Sr2Au3P in Pmm2 | r²SCAN | absorption cross section per unit volume of a small sphere in water from 400 to 700 nm 16 μm²/μm³ | absorption cross section per unit volume of a small sphere in water from 700 to 1350 nm 8.3 μm²/μm³
Pd$_{15}$AgBi$_{4}$ in P4/mmm | r²SCAN | absorption cross section per unit volume of a small sphere in water from 400 to 700 nm 13 μm²/μm³ | absorption cross section per unit volume of a small sphere in water from 700 to 1350 nm 3.3 μm²/μm³
YAuIn$_{3}$ in I4mm | r²SCAN | absorption cross section per unit volume of a small sphere in water from 400 to 700 nm 11 μm²/μm³ | absorption cross section per unit volume of a small sphere in water from 700 to 1350 nm 3.8 μm²/μm³
Mg2InN in R-3m | r²SCAN | absorption cross section per unit volume of a small sphere in water from 400 to 700 nm 20 μm²/μm³ | absorption cross section per unit volume of a small sphere in water from 700 to 1350 nm 2.0 μm²/μm³
Sc$_{3}$GeTe$_{2}$ in C2/c | r²SCAN | absorption cross section per unit volume of a small sphere in water from 400 to 700 nm 14 μm²/μm³ | absorption cross section per unit volume of a small sphere in water from 700 to 1350 nm 5.9 μm²/μm³
CaPtZn$_{2}$Ge in Imm2 | r²SCAN | absorption cross section per unit volume of a small sphere in water from 400 to 700 nm 28 μm²/μm³ | absorption cross section per unit volume of a small sphere in water from 700 to 1350 nm 5.7 μm²/μm³
Au$_{6}$ZnBi in P4/mmm | r²SCAN | absorption cross section per unit volume of a small sphere in water from 400 to 700 nm 19 μm²/μm³ | absorption cross section per unit volume of a small sphere in water from 700 to 1350 nm 3.0 μm²/μm³
Sc$_{2}$Mn$_{3}$RhSi$_{4}$ in P$\bar{4}$m2 | r²SCAN | absorption cross section per unit volume of a small sphere in water from 400 to 700 nm 15 μm²/μm³ | absorption cross section per unit volume of a small sphere in water from 700 to 1350 nm 4.8 μm²/μm³
SrMg4In4 in P42/nmc | r²SCAN | absorption cross section per unit volume of a small sphere in water from 400 to 700 nm 11 μm²/μm³ | absorption cross section per unit volume of a small sphere in water from 700 to 1350 nm 2.8 μm²/μm³
RhPd$_{2}$Al$_{2}$ in Cmmm | r²SCAN | absorption cross section per unit volume of a small sphere in water from 400 to 700 nm 22 μm²/μm³ | absorption cross section per unit volume of a small sphere in water from 700 to 1350 nm 6.2 μm²/μm³
KYCu$_{2}$P$_{2}$ in P$\bar{3}$m1 | r²SCAN | absorption cross section per unit volume of a small sphere in water from 400 to 700 nm 12 μm²/μm³ | absorption cross section per unit volume of a small sphere in water from 700 to 1350 nm 0.72 μm²/μm³
Ca$_{5}$IrAu$_{2}$ in Pbam | r²SCAN | absorption cross section per unit volume of a small sphere in water from 400 to 700 nm 34 μm²/μm³ | absorption cross section per unit volume of a small sphere in water from 700 to 1350 nm 6.9 μm²/μm³
Ni4Ga3 in R-3 | r²SCAN | absorption cross section per unit volume of a small sphere in water from 400 to 700 nm 24 μm²/μm³ | absorption cross section per unit volume of a small sphere in water from 700 to 1350 nm 6.9 μm²/μm³
Ti8CO3 in C2/m | r²SCAN | absorption cross section per unit volume of a small sphere in water from 400 to 700 nm 15 μm²/μm³ | absorption cross section per unit volume of a small sphere in water from 700 to 1350 nm 4.9 μm²/μm³
Nb$_{5}$W$_{3}$ in P4/mmm | r²SCAN | absorption cross section per unit volume of a small sphere in water from 400 to 700 nm 11 μm²/μm³ | absorption cross section per unit volume of a small sphere in water from 700 to 1350 nm 4.4 μm²/μm³
AgAuSn4 in P2/m | r²SCAN | absorption cross section per unit volume of a small sphere in water from 400 to 700 nm 17 μm²/μm³ | absorption cross section per unit volume of a small sphere in water from 700 to 1350 nm 2.1 μm²/μm³
Cr3Si-type V$_{3}$Ni | r²SCAN | absorption cross section per unit volume of a small sphere in water from 400 to 700 nm 11 μm²/μm³ | absorption cross section per unit volume of a small sphere in water from 700 to 1350 nm 2.6 μm²/μm³
TiTaNb4 in C2/m | r²SCAN | absorption cross section per unit volume of a small sphere in water from 400 to 700 nm 15 μm²/μm³ | absorption cross section per unit volume of a small sphere in water from 700 to 1350 nm 3.7 μm²/μm³
YAg$_{2}$SnSe$_{4}$ in P2/m | r²SCAN | absorption cross section per unit volume of a small sphere in water from 400 to 700 nm 8.3 μm²/μm³ | absorption cross section per unit volume of a small sphere in water from 700 to 1350 nm 5.3 μm²/μm³
SrPtAl$_{11}$ in C2/m | r²SCAN | absorption cross section per unit volume of a small sphere in water from 400 to 700 nm 7.4 μm²/μm³ | absorption cross section per unit volume of a small sphere in water from 700 to 1350 nm 1.9 μm²/μm³
Ta$_{5}$Sb$_{4}$ in I4/m | r²SCAN | absorption cross section per unit volume of a small sphere in water from 400 to 700 nm 14 μm²/μm³ | absorption cross section per unit volume of a small sphere in water from 700 to 1350 nm 4.8 μm²/μm³
Ir$_{2}$In$_{3}$ in Immm | r²SCAN | absorption cross section per unit volume of a small sphere in water from 400 to 700 nm 19 μm²/μm³ | absorption cross section per unit volume of a small sphere in water from 700 to 1350 nm 7.2 μm²/μm³
Ba$_{5}$LaO$_{6}$ in C2/m | r²SCAN | absorption cross section per unit volume of a small sphere in water from 400 to 700 nm 1.2 μm²/μm³ | absorption cross section per unit volume of a small sphere in water from 700 to 1350 nm 28 μm²/μm³
TaFe$_{2}$B$_{2}$ in I4/mmm | r²SCAN | absorption cross section per unit volume of a small sphere in water from 400 to 700 nm 14 μm²/μm³ | absorption cross section per unit volume of a small sphere in water from 700 to 1350 nm 5.2 μm²/μm³
Sr$_{2}$RhPtSn$_{4}$ in Amm2 | r²SCAN | absorption cross section per unit volume of a small sphere in water from 400 to 700 nm 18 μm²/μm³ | absorption cross section per unit volume of a small sphere in water from 700 to 1350 nm 9.0 μm²/μm³
Mg$_{2}$Pd$_{2}$InGa in Pmc2$_{1}$ | r²SCAN | absorption cross section per unit volume of a small sphere in water from 400 to 700 nm 19 μm²/μm³ | absorption cross section per unit volume of a small sphere in water from 700 to 1350 nm 3.9 μm²/μm³
rock-salt yttrium monotelluride in Fm$\bar{3}$m | r2SCAN+rVV10 | absorption cross section per unit volume of a small sphere in water from 400 to 700 nm 31 μm²/μm³ | absorption cross section per unit volume of a small sphere in water from 700 to 1350 nm 15 μm²/μm³
Zr$_{4}$TaRu$_{5}$ in P4/mmm | r²SCAN | absorption cross section per unit volume of a small sphere in water from 400 to 700 nm 9.6 μm²/μm³ | absorption cross section per unit volume of a small sphere in water from 700 to 1350 nm 5.1 μm²/μm³
ScNiSn$_{2}$ in Cmcm | r²SCAN | absorption cross section per unit volume of a small sphere in water from 400 to 700 nm 13 μm²/μm³ | absorption cross section per unit volume of a small sphere in water from 700 to 1350 nm 4.8 μm²/μm³
Zr$_{4}$IrGa in I422 | r²SCAN | absorption cross section per unit volume of a small sphere in water from 400 to 700 nm 16 μm²/μm³ | absorption cross section per unit volume of a small sphere in water from 700 to 1350 nm 4.2 μm²/μm³
Ti$_{6}$Ga$_{2}$As in P$\bar{6}$2m | r²SCAN | absorption cross section per unit volume of a small sphere in water from 400 to 700 nm 14 μm²/μm³ | absorption cross section per unit volume of a small sphere in water from 700 to 1350 nm 5.0 μm²/μm³
Nb$_{4}$GaB$_{2}$P in P$\bar{6}$m2 | r²SCAN | absorption cross section per unit volume of a small sphere in water from 400 to 700 nm 11 μm²/μm³ | absorption cross section per unit volume of a small sphere in water from 700 to 1350 nm 4.6 μm²/μm³